[GFN1-xTB (tight binding)] Al4P2AsSb [I-4]: volume = 22.1 Å³/atom
[rVV10] SnFBr [C2/m, monoclinic], pressurized to 4 GPa: volume = 20.5 Å³/atom